DFT results

| compound | space group | system | method | result |
|---|---|---|---|---|
| CuAuIn | Imma, #74 | 197Au Mössbauer spectrum | r²SCAN | Au Mössbauer ΔE_Q -2.98 mm/s; main component V_zz of the EFG tensor at Au -28.0 ×10²¹ V/m²; EFG asymmetry parameter η at the Au site 0.10 |
| Y9Mg4Ir | P63/mmc | 193Ir Mössbauer spectrum | r²SCAN | Ir Mössbauer ΔE_Q 6.22 mm/s; main component V_zz of the EFG tensor at Ir 40.3 ×10²¹ V/m²; EFG asymmetry parameter η at the Ir site 0.00 |
| YPd5Au2 | Pbam, #55 | 197Au Mössbauer spectrum | r²SCAN | Au Mössbauer ΔE_Q -0.93 mm/s; main component V_zz of the EFG tensor at Au -8.55 ×10²¹ V/m²; EFG asymmetry parameter η at the Au site 0.36 |
| LaPtAuSi2 | P4/nmm | 197Au Mössbauer spectrum | r²SCAN | Au Mössbauer ΔE_Q -1.71 mm/s; main component V_zz of the EFG tensor at Au -16.2 ×10²¹ V/m²; EFG asymmetry parameter η at the Au site 0.00 |